Simulation summary

r2SCAN+rVV10 gives a Ge dangling bond backed by two Si and one Ge near the interface of SiO$_2$ on relaxed Si$_{0.5}$Ge$_{0.5}$(001) (0.9 Å into the Si0.5Ge0.5 from interface 1, total charge 0, reaction: Ge• + HCl → Ge-Cl + H) (remark: one path at one site in one model; the released atom ends up bonded, not free; an end point may not be fully relaxed; the path dips below its start; not checked against measurements) a relative energy of the initial state (zero: separated neutral dangling bond and HCl gas molecule) of 0.52 eV.